Calculated properties

Within r²SCAN, Er4 Mg3 Si2(012) surface (space group P2/m) is found to have a workfunction of 3.54 eV.
The (021) surface of VW (space group Cmmm) was studied in r²SCAN, where its workfunction equals 3.75 eV.
Sn2 Zr1(011) surface (space group Fddd) was studied in r²SCAN, where its workfunction equals 4.13 eV.
Fe2 Rh3 Zn1(10-13) surface (space group P-3m1) was studied in r²SCAN, where its workfunction equals 4.58 eV.
Within r²SCAN, Os4 Sc2 W1 Zr1(112) surface (space group P4/mmm) is found to have a workfunction of 4.42 eV.
Within r²SCAN, Hf1 Pd6 Y1(01-15) surface (space group R-3m) is found to have a workfunction of 4.20 eV.
Within r²SCAN, the (311) surface of ZnAl3 (space group Pm-3m) is found to have a workfunction of 4.33 eV.
Pd3 S1(112) surface (space group Cmcm) was studied in r²SCAN, where its workfunction equals 5.16 eV.
Co1 La1 Sn2(001) surface (space group Cmcm) was studied in r²SCAN, where its workfunction equals 4.00 eV.
Within r²SCAN, the (01-12) surface of Cd2Al2C (space group R-3m) is found to have a workfunction of 4.15 eV.
Within r²SCAN, Al1 Co3 Nb2(11-20) surface (space group P63/mmc) is found to have a workfunction of 4.21 eV.
Within r²SCAN, CrB-type HfPt(111) surface is found to have a workfunction of 4.12 eV.
Within r²SCAN, Bi1 Te1(0001) surface (space group R-3m) is found to have a workfunction of 5.30 eV.
The (20-21) surface of NbPd3 (space group P63/mmc) was studied in GGA-PBEsol, where its workfunction equals 4.90 eV.
The (103) surface of YbNiRhAs2 (space group P4/nmm) (no spin) was studied in r²SCAN, where its workfunction equals 4.11 eV.
Cd2 Os1 Pd2 Zr2(001) surface (space group I4/mmm) was studied in r²SCAN, where its workfunction equals 3.68 eV.
Within r2SCAN+rVV10, Al2 As2 Ca1(10-10) surface (space group P63/mmc) is found to have a workfunction of 3.77 eV.
Ag1 Se6 Ti3(11-20) surface (space group P-31m) was studied in r²SCAN, where its workfunction equals 5.39 eV.
The (10-1) surface of Sc5Zr2Ta3Os10 (space group C2/m) was studied in r²SCAN, where its workfunction equals 3.87 eV.
The (110) surface of Y3Ni2RhSb3 (space group I-4m2) (no spin) was studied in r²SCAN, where its workfunction equals 3.77 eV.
Within r²SCAN, Pt2 Ta1(001) surface (space group Immm) is found to have a workfunction of 5.24 eV.
Within r²SCAN, Au2 Co3 Ta4(001) surface (space group I4/mcm) is found to have a workfunction of 4.19 eV.
Cd1 Pb1 Pd1 Pt1(010) surface (space group Cmcm) was studied in r²SCAN, where its workfunction equals 4.07 eV.
The (01-13) surface of Y2Pt4GaPb (space group P-3m1) was studied in GGA-PBEsol, where its workfunction equals 3.88 eV.